[r²SCAN+rVV10] La2SnBi5 in Cmmm: shear modulus = 14.0 GPa, Young's modulus = 38.8 GPa, Poisson ratio = 0.39, density = 9.88 g/cm³, hydrostatic bulk modulus = 58.2 GPa, universal anisotropy index = 2.7
[r2SCAN meta-GGA] Y3Rh4In in P4/mmm: volume = 18.9 Å³/atom